First-principles data

dissociation of adsorbed SiH2Br into adsorbed SiHBr and H on W(110) / harmonic transition-state theory on rev-vdW-DF2 (remark: this method missed its lab check on barriers) / log10 of the backward rate constant in site⁻¹ s⁻¹ at 300 °C and unit coverages 8.9
surface reaction SiH3SiH_ads → SiH3_ads + SiH_ads on Mo3Si(110), Si termination / harmonic transition-state theory on optB88-vdW//rev-vdW-DF2 (remark: the same calculation in rev-vdW-DF2 missed its lab check on barriers) / log10 of the backward rate constant in site⁻¹ s⁻¹ at 300 °C and unit coverages 8.7
the reaction Ni(dmap)2* → Ni(dmap)* + dmap* on Ni(111), dmap: 1-dimethylamino-2-propoxide / harmonic transition-state theory on RPBE//rev-vdW-DF2 (remark: DFT didn't follow the whole path) / log10 of the backward rate constant in site⁻¹ s⁻¹ at 300 °C and unit coverages 1.3 / reactive sticking coefficient at 300 °C (log10) -14.0
TaI3* + NH* formation from Ta(NH)I3* on the (10-11) plane of ε-TaN with a terminating N layer / harmonic transition-state theory on rev-vdW-DF2 (remark: this method missed its lab check on barriers; only an estimate, as no saddle converged; a reactant or product has no intact minimum) / log10 of the backward rate constant in site⁻¹ s⁻¹ at 300 °C and unit coverages 4.2
surface reaction SiH3CH3_ads → CH3_ads + SiH3_ads on TaSi2(10-12), Si termination / harmonic transition-state theory on r2SCAN+rVV10//rev-vdW-DF2 (remark: the same calculation in rev-vdW-DF2 missed its lab check on barriers; only an estimate, as no saddle converged; a reactant or product has no intact minimum; further bonds break past the saddle) / log10 of the backward rate constant in site⁻¹ s⁻¹ at 300 °C and unit coverages -0.9
dissociation of adsorbed BHOC(CH3)(CHC(CH3)(O)) into adsorbed BOC(CH3)(CHC(CH3)(O)) and an adsorbed H atom on the (211) surface of Rh / harmonic transition-state theory on r2SCAN+rVV10//rev-vdW-DF2 (remark: the same calculation in rev-vdW-DF2 missed its lab check on barriers; the slab's lower magnetic state isn't used) / log10 of the backward rate constant in site⁻¹ s⁻¹ at 300 °C and unit coverages 5.2
the reaction cyclo[CH(Si)CHCHCHCH]* → (Cp)* + Si* on Sc/Si-terminated ScSi(010) (axes c < a < b) / harmonic transition-state theory on r2SCAN+rVV10//rev-vdW-DF2 (remark: the same calculation in rev-vdW-DF2 missed its lab check on barriers; the program warned about an electronic state; the saddle has no imaginary mode on a rigid slab) / log10 of the backward rate constant in site⁻¹ s⁻¹ at 300 °C and unit coverages -3.0
loss of one H atom from adsorbed CH3NH2 to the surface, forming CH2NH2* and H*, on Al-terminated Al3Ti(110) / harmonic transition-state theory on rev-vdW-DF2 (remark: this method missed its lab check on barriers; a lower minimum than the products' lies just after the saddle) / log10 of the backward rate constant in site⁻¹ s⁻¹ at 300 °C and unit coverages 2.2
the reaction AlH2F* → AlH2* + F* on Al-terminated γ-TiAl(110) / harmonic transition-state theory on optB88-vdW//rev-vdW-DF2 (remark: the same calculation in rev-vdW-DF2 missed its lab check on barriers) / log10 of the backward rate constant in site⁻¹ s⁻¹ at 300 °C and unit coverages 11.9 / reactive sticking coefficient at 300 °C (log10) 0.0
the reaction H2* → 2 H* on Mo(321) precovered with 10.8 O per nm², 1.11 nm² cell / harmonic transition-state theory on rev-vdW-DF2 (remark: this method missed its lab check on clean surfaces' barriers; may be too fast, as any rise to the separated fragments isn't counted) / log10 of the backward rate constant in site⁻¹ s⁻¹ at 300 °C and unit coverages 2.6
Ta(CH3)Br4* + H* → TaBr4* + CH4* on Al-terminated Al3Ta(110) / harmonic transition-state theory on rev-vdW-DF2 (remark: this method missed its lab check on barriers) / log10 of the backward rate constant in site⁻¹ s⁻¹ at 300 °C and unit coverages -6.3
surface reaction SiH3Cl(a) → SiH2Cl(a) + H(a) on the Si termination of hexagonal MoSi2(10-11) / harmonic transition-state theory on RPBE//rev-vdW-DF2 (remark: a pose with a barely broken bond is lower; the saddle is mainly another motion than the bond's breaking; further bonds break past the saddle) / log10 of the backward rate constant in site⁻¹ s⁻¹ at 300 °C and unit coverages 5.2
CH3CH2CH3* dissociation into CH3CHCH3* and H* on the Si-terminated C49-TiSi2(021) surface (a < c < b) / harmonic transition-state theory on RPBE//rev-vdW-DF2 / log10 of the backward rate constant in site⁻¹ s⁻¹ at 300 °C and unit coverages 0.2 / reactive sticking coefficient at 300 °C (log10) -18.5
the reaction SiHSiH* → 2 SiH* on Ru(10-11) / harmonic transition-state theory on optB88-vdW//rev-vdW-DF2 (remark: the same calculation in rev-vdW-DF2 missed its lab check on barriers) / log10 of the backward rate constant in site⁻¹ s⁻¹ at 300 °C and unit coverages 6.0
surface reaction CHCCH(a) → CHC(a) + CH(a) over Si-terminated PtSi(011) (axes b < a < c) / harmonic transition-state theory on optB88-vdW//rev-vdW-DF2 (remark: the same calculation in rev-vdW-DF2 missed its lab check on barriers; the surface itself rearranges) / log10 of the backward rate constant in site⁻¹ s⁻¹ at 300 °C and unit coverages 1.2
the reaction CH2CHCC* → CHCHCC* + H* on Mo/N-terminated β-Mo2N(001) / harmonic transition-state theory on rev-vdW-DF2 (remark: this method missed its lab check on barriers) / log10 of the backward rate constant in site⁻¹ s⁻¹ at 300 °C and unit coverages 8.0